DFT results

corundum (Al2O3), N-for-O substitution (N_O), charge +2, spin 1/2, about C1 symmetry, nucleus: Al with 5 O at 1.85 to 1.99 Å and 1 N at 1.96 Å, 1.96 Å from the atom with the most spin by DD-PBE0 on HSE06 geometries => aluminum-27 nuclear quadrupole coupling eQV_zz/h 4.34 MHz, N↑ − N↓ in the atom's Voronoi cell -0.004 electrons
AlN, Al vacancy (V_Al), charge -2, spin 1/2, about Cs symmetry, nucleus: Al with 4 N at 1.88 to 1.90 Å, 4.62 Å from the atom with the most spin, mean of 2 alike by PBEsol on HSE06 geometries (remark: the sign means little, as η is near 1) => aluminum-27 nuclear quadrupole coupling eQV_zz/h 1.91 MHz